Simulation summary

[DFT (PBEsol)] TiW (Cmmm), +3.6% shear strain between [010] and [100]: lowest optical phonon frequency at Γ (imaginary shown as negative) = 152.4 cm⁻¹
[PET-OMat-S (machine-learned potential)] Pd4GeSi3 (R3): lowest optical phonon frequency at Γ (imaginary shown as negative) = 66.55 cm⁻¹
[DFT (PBEsol)] Cu2InGaO4 (P-3m1), uniaxially strained by +2.4% along [1-100]: lowest optical phonon frequency at Γ (imaginary shown as negative) = 41.39 cm⁻¹
[MACE-MPA-0 (machine-learned potential)] YTe (P-6m2), +0.75% biaxial strain in the (0001) plane: lowest optical phonon frequency at Γ (imaginary shown as negative) = 131.9 cm⁻¹